formula, case, theory, remark, "solution energy per Ce, taking up fluorite CeO2 and giving off monoclinic HfO2 [eV per Ce]"
a free-standing (-111) film of 6 cation layers cut from monoclinic (P21/c) Hf0.5Zr0.5O2, "Hf and Zr in alternate planes, bare, doped with 1 Ce for Hf per 44 Å² cell, dopants in the outermost cation layer", one-shot HSE06 on r2SCAN+rVV10 orbitals and geometries, not checked against measurements, -0.271